According to ωB97M-V//PBE0-D3(BJ), the gas-phase reaction Os(PF3)5 → Os(PF3)4 + PF3 (remark: this method missed its lab check) has a bond dissociation enthalpy at 298 K of 219.7 kJ/mol, a Gibbs energy of reaction at 298 K and 1 bar of 165 kJ/mol, a Gibbs energy of reaction at 500 K and 1 bar of 125 kJ/mol and a Gibbs energy of reaction at 700 K and 1 bar of 87 kJ/mol.
At the ωB97M-V//PBE0-D3(BJ) level, the gas-phase reaction BCl(OiPr)2 → B(OiPr)2 + Cl (remark: not checked against measurements) shows a bond dissociation enthalpy at 298 K of 524.4 kJ/mol, a Gibbs energy of reaction at 298 K and 1 bar of 482 kJ/mol, a Gibbs energy of reaction at 500 K and 1 bar of 452 kJ/mol and a Gibbs energy of reaction at 700 K and 1 bar of 422 kJ/mol.
At the CCSD(T)//PBE0-D3(BJ) level, the gas-phase reaction Al(NHtBu)3 → Al(NHtBu)2 + NHtBu (remark: not checked against measurements) shows a bond dissociation enthalpy at 298 K of 413.2 kJ/mol.
According to ωB97M-V//PBE0-D3(BJ), the gas-phase reaction WH6 → WH5 + H (remark: not checked against measurements) has a bond dissociation enthalpy at 298 K of 265.9 kJ/mol, a Gibbs energy of reaction at 298 K and 1 bar of 227 kJ/mol, a Gibbs energy of reaction at 500 K and 1 bar of 199 kJ/mol and a Gibbs energy of reaction at 700 K and 1 bar of 171 kJ/mol.
According to PBE0-D3(BJ), the gas-phase reaction ZrMe(OMe)3 → ZrMe(OMe)2 + OMe (remark: not checked against measurements) has a bond dissociation enthalpy at 298 K of 470.9 kJ/mol and a reaction entropy at 298 K and 1 bar of 179 J/(mol K).
At the PBE0-D3(BJ) level, the gas-phase reaction MgCp2(PMe3) → MgCp2 + PMe3 (remark: not checked against measurements) shows a bond dissociation enthalpy at 298 K of 35.9 kJ/mol and a reaction entropy at 298 K and 1 bar of 145 J/(mol K).
According to PBE0-D3(BJ), the gas-phase reaction GeCl(OH)3 → GeCl(OH)2 + OH (remark: not checked against measurements) has a bond dissociation enthalpy at 298 K of 408.5 kJ/mol and a reaction entropy at 298 K and 1 bar of 155 J/(mol K).
At the ωB97M(2)//PBE0-D3(BJ) level, the gas-phase reaction ZnCl2(py) → ZnCl2 + pyridine (py: pyridine) (remark: not checked against measurements) shows a bond dissociation enthalpy at 298 K of 109.8 kJ/mol.